Computed values

tetragonal Mg₄La₅Ag [P4/mmm], substitutional Cu on the Ag site, site fraction 1/4
functional: r2SCAN meta-GGA
D(E) averaged from about 0.4 eV below to about 0.4 eV above EF: 0.994 states/eV per atom